Calculated properties

| compound | space group | system | functional | remark | result |
|---|---|---|---|---|---|
| shorted capacitor of monoclinic (P21/c) ZrO2 (001) between Ti-ended TiN(111) electrodes | - | 8 cation planes thick, clamped to the polar phase's lattice, twofold axis a along the polar phase's long axis, rock-salt TiN strained to fit the film, abrupt single-domain model | PBEsol on r²SCAN+rVV10 geometries | the same calculation in HSE06 missed its lab check | electron barrier (mean of both interfaces) 0.32 eV; hole barrier (mean of both interfaces) 3.38 eV |
| Ti2N | P42/mnm | Al migration by the vacancy mechanism, on Ti's site, paired with a vacancy of Ti | PBEsol on r²SCAN geometries | not checked against measurements | solute-vacancy binding energy (positive if they attract) 0.27 eV |
| wurtzite-type GaN with magnesium substituted on 8.33% and hafnium on 8.33% of the cation sites | - | zero external stress, random alloy modelled by one Ga₄₀Mg₄Hf₄N₄₈ SQS | HSE06 on r²SCAN+rVV10 geometries | this method missed its lab check | theoretical band gap (counting any defect levels) 3.1 eV |
| unimolecular decomposition of RuS₃(g) to RuS₂(g) and S(g) | - | - | ωB97M-V//ωB97X-D3(BJ) | not checked against measurements; unsure, as CCSD(T) disagrees; a ground state's spin is unsure | bond dissociation energy at 0 K 3.66 eV |
| unimolecular decomposition of NiBr₂(g) to NiBr(g) and Br(g) | - | - | CCSD(T)//ωB97X-D3(BJ) | not checked against measurements | bond dissociation energy at 0 K 3.19 eV |
| InGaZnO₄ | P2/m | nearest-neighbor V_O–V_O pair, cation-ordered cell, pair of O sites: 3 In + 1 Zn neighbours, average bond length 2.12 Å, and 3 In + 1 Zn neighbours, average bond length 2.12 Å, M = 1 μB at charge +1, M = 0 μB at charge 0, metastable structure in charge state 0 | DD-r²SCAN | one charge is never the lowest (negative U); such values missed their lab check | vertical photoionization energy (electron release from charge 0) 1.57 eV; vertical emission energy if radiative (hole capture at charge 0) 2.51 eV |
| vitreous ZrSiO₄ | - | reaction Zr-O + H2O → Zr-OH + H-O of one molecule with one Zr-O bond, breaking one 2.09 Å bond, chosen for its low saddle-point energy, between an attacked Zr with 5 O ligands and a leaving O linking 3 Zr at 98° and 149° to the bond | transition-state theory on r²SCAN+rVV10 | not checked against measurements; a learned potential made the glass; other bonds change too; may be several orders of magnitude too high; the search is unsure in glasses with a metal; the attacked bond doesn't fully break; no tunnelling or back reaction | log10 of the rate constant in s⁻¹ (once the molecule is beside the bond, 25 °C) 8.2; log10 of the rate per bond in s⁻¹ (in equilibrium with the gas at 1 bar, 25 °C) 8.2 |
| a 2-atom Mo cluster on hydroxylated α-Al2O3(0001), with 15.3 bridging OH per nm² | - | lowest form found, unreacted with the surface | PBEsol | the same calculation in r2SCAN+rVV10 missed its lab check | energy per atom relative to the bulk metal 4.20 eV; binding energy per atom against free atoms (positive if bound) 2.92 eV |
| the gas-phase dissociation InCl2(NEt2)⁺ → InCl2⁺ + NEt2 | - | - | ωB97M-V//ωB97X-D3(BJ) | not checked against measurements; the ion is at best metastable | dissociation energy at 0 K 2.73 eV |
| MgZn2-type LuOs₂ | - | - | PBEsol + Boltzmann transport | the same calculation in r2SCAN missed its lab check; the mean free path is too short for Boltzmann transport to be reliable | phonon-limited resistivity at 295 K (along a) 91.6 μΩ cm; phonon-limited resistivity at 295 K (along c) 37.8 μΩ cm; phonon-limited resistivity at 295 K (averaged over directions) 62.1 μΩ cm |
| gas-phase dissociation MoCl4(NEtMe)⁺ → MoCl4⁺ + NEtMe | - | - | ωB97M-V//ωB97X-D3(BJ) | not checked against measurements; the ion is at best metastable | dissociation energy at 0 K 2.18 eV |
| the gas-phase dissociation TiHCl2 → TiHCl + Cl | - | - | ωB97M-V//ωB97X-D3(BJ) | not checked against measurements | bond dissociation energy at 0 K 4.58 eV |
| gas-phase reaction TiCp(OMe)3 + HF → TiF(OMe)3 + CpH | - | - | CCSD(T)//PBE0-D3(BJ) | not checked against measurements | reaction enthalpy at 298 K -34.4 kJ/mol |
| the gas-phase dissociative electron attachment e⁻ + GeMeF → GeF + CH3⁻ | - | - | r²SCAN-D4//ωB97X-D3(BJ) | not checked against measurements | thermochemical threshold energy at 0 K 2.74 eV |
| fivefold site of ScF₃(100) | - | ligand transfer F* + BCl3 → Cl* + BFCl2, which hands Cl to a top Sc atom (originally bonded to 5 F), cell area 1.62 nm² | RPBE//r²SCAN+rVV10 | not checked against measurements | adsorption energy before reaction (negative if bound) -0.01 eV; reaction energy (from the separated reactants to the separated products) -0.22 eV; reaction energy (from the separated reactants to the adsorbed products, before desorption) -0.43 eV; desorption energy of the gaseous product 0.22 eV |
| H + Ca system (two neutral atoms in free space) | - | lowest electronic state found, relative to the separated-atom limit | scalar-relativistic ωB97M-V | not checked against measurements | interaction energy (0.05 Å apart) 4120.8 eV; interaction energy (0.07 Å apart) 2638.7 eV; interaction energy (0.1 Å apart) 1580.1 eV; interaction energy (0.125 Å apart) 1120.5 eV; interaction energy (0.15 Å apart) 837.0 eV; interaction energy (0.2 Å apart) 519.7 eV |
| FSG dielectric (SiOF) with [F] = 7 at.% (Si₃₆F₈O₆₈) | - | reaction Si-F + H2O → Si-OH + HF of one molecule with one Si-F bond, at one 1.58 Å bond picked as typical, with the attacked Si bonded to F at 1.58, O at 1.60, O at 1.62 and O at 1.62 Å, and the leaving F to 1 Si, with the molecule beside it, before it reacts | r²SCAN+rVV10 | the glass is a bond-switching model | distance from the attacked Si to the leaving F 1.58 Å; distance from the attacked Si to the molecule's O 4.09 Å; distance from the molecule's O to the transferred H 0.97 Å; distance from the leaving F to the transferred H 2.97 Å |
| Be/O co-substituted B1-Al₀.₆₇Sc₀.₃₃N (Be on 8.33% of cation sites, O on 8.33% of anion sites) | - | zero external stress, random alloy modelled by one Al₂₈Sc₁₆Be₄N₄₄O₄ SQS | HSE06 on r²SCAN+rVV10 geometries | the same calculation in r2SCAN+rVV10 missed its lab check | energy relative to the wurtzite phase 120.2 meV per formula unit |
| amorphous indium gallium zinc oxide with an atomic ratio of In:Ga:Zn = 1:3:6 | - | Ga atom (bonded to 4 O; to 5 O without the defect; 3.23 Å from the defect) at interstitial H (charge +1; as a hydroxyl; nearest metals Zn at 2.4 Å, Zn at 2.5 Å, Zn at 2.6 Å, Zn at 2.8 Å and Zn at 2.9 Å) | r2SCAN | such values missed their lab check; a learned potential made the glass; includes a lasting rearrangement of the glass | quadrupole coupling C_Q of ⁷¹Ga 23.4 MHz; field-gradient asymmetry η 0.50 |
| 180° wall between polar domains on the (213̄0) plane of wurtzite SiC | - | array of kinks spaced 2.5 cells apart on an IDB*, wall moves as the kinks move, +2% equibiaxial strain in the (0001) plane | LDA on r²SCAN+rVV10 geometries | not checked against measurements | wall energy 499 mJ/m²; barrier for the whole wall to move one step 335.6 mJ/m² |
| the reaction Rh(cod)(Cp)* → Rh(cyclo[CH2CH2CHCHCH2CHCHCH])(Cp)* + H* on Rh(111) precovered with 3.8 NH per nm² | - | 1.57 nm² cell, cod: 1,5-cyclooctadiene | optB88-vdW//rev-vdW-DF2 | the same calculation in rev-vdW-DF2 missed its lab check on clean surfaces' barriers | activation barrier from the adsorbed reactant 0.77 eV |
| gaseous ZnH(SMe) | - | name: hydrido(methanethiolato)zinc | ωB97X-D3(BJ) | - | Zn-H distance (center to ligand) 1.531 Å; Zn-S distance 2.162 Å; H-Zn-S angle 180 degrees |
| zinc-blende InP | F-43m | Ga on P's site, net spin 3 μB at charge +1 and 2 μB at charge 0 | r2SCAN | the same atoms are lower as another defect; the spin is unsure; such values missed their lab check | emission width at 0 K (electron capture at charge +1) 0.16 eV |
| unpassivated AlN(101̄0) surface | - | etch step *NH2 + *NH → *N + NH3(g) (NH3 forming from NH2 and a neighbouring NH; once the site has reacted with 3 HF), cell area 0.93 nm² | r²SCAN+rVV10 | not checked against measurements; the initial surface may have a lower form | activation barrier 3.11 eV; reverse barrier (from the adsorbed products) 0.31 eV |